Formula & Symmetry & Theory & net magnetization [μB per atom] \\
\hline
RhSbO4 & P2/c & r2SCAN & 0.0 \\
B3 H13 Mg2 & #155 & PBE & 0.0 \\
KAgTe & P-6m2 & HSEsol & 0.0 \\
CoPO$_{4}$·H$_{2}$O & #15 & r2SCAN+U & 0.0 \\